DFT results

Q: What does r²SCAN+rVV10 shifted to the HSE06 gap give for Li4TbDy3Te8 (R-3m)?
A: The ordinary-ray index of refraction at a wavelength of 589 nm is 3.27 and the refractive index nc at 589 nm is 3.00.

Q: What does DFT (r2SCAN) give for tetragonal Hf₂In₃ (P4/m)?
A: The interband ε2 at 0.5 eV is 56, the interband ε2 at 0.75 eV is 38, the interband ε2 at 1 eV is 29, the interband ε2 at 1.25 eV is 26, the interband ε2 at 1.5 eV is 23 and the interband ε2 at 2 eV is 23.

Q: What does hybrid DFT (HSE06) give for SrFeIO6 (P312)?
A: The computed minimum direct band gap is 3.46 eV and the computed energy gap including spin-orbit interaction is 3.41 eV.

Task: estimate the r²SCAN+rVV10 shifted to the HSE06 gap result for BaGa2SiSe6 (P1).
Answer: RI at 589 nm (vibration direction 25° from a) 2.63, RI at 589 nm (vibration direction 42° from b) 2.64 and RI at 589 nm (vibration direction 49° from b) 2.73

Q: What does DFT (r2SCAN) give for La2PtAl3 (P63/mmc)?
A: The N(EF) with SOC is 0.64 per eV per atom and the spin-orbit-corrected cohesive energy E_coh is 4.74 eV per atom.

Task: estimate the r²SCAN+rVV10 shifted to the HSE06 gap result for tetragonal C₁₇H₁₂F₁₂N₁₂ (I4̄).
Answer: refractive index in the long-wavelength limit 1.61, optical dielectric constant 2.58, refractive index at 589 nm 1.62, Δn (long-wavelength limit) 0.081, Δn(589 nm) 0.087 and Abbe number Vd 45

Q: What does DFT (r2SCAN) give for orthorhombic BaCaAuZn (Amm2)?
A: The average volume per atom is 30.6 A^3/atom.

Task: estimate the r²SCAN+rVV10 result for monoclinic Cs₂CdNp₂S₆ (C2/m).
Answer: energy separation to the next valence band of the same spin 0.00 eV